Computed values

DD-RSH-CAM gives Hf_Pb in rock-salt PbSe a distance from the Hf atom to its nearest neighbour, Se (charge +2) of 2.71 Å and a displacement of the Hf atom from the lattice site (charge +2) of 0.00 Å.